r2SCAN+rVV10 predicts that Sr3Pd2Sb4 (space group C2/m) has a permittivity at 633 nm (ε1) of -1.5 and a permittivity at 633 nm (ε2) of 13.
hybrid DFT (HSE06) predicts that C₃H₅N₃S (space group P2₁/c) has a calculated band gap of 4.44 eV.
DFT (r2SCAN) predicts that Ag6 Ca1 Ge2 (space group P4/mmm) has a plasma frequency of 5.45 eV, a rms Fermi velocity of 8.48 ×10⁵ m/s, a resistivity times mean free path of 15.0 ×10⁻¹⁶ Ω m², a lowest plasma frequency of 5.32 eV, a highest plasma frequency of 5.70 eV and a resistivity times mean free path along best axis of 14.0 ×10⁻¹⁶ Ω m².
r2SCAN+rVV10 predicts that ordered Rb₀.₂₅K₀.₂₅Na₀.₅I (space group P2/m) has a quadrupole coupling size (K) of 0.944 MHz and a highest NQR line (K) of 0.475 MHz.